Computed values

MgCdZnTe3 (Imm2, no. 44) by DFT-PBEsol => mean atomic volume 31.7 Å^3/atom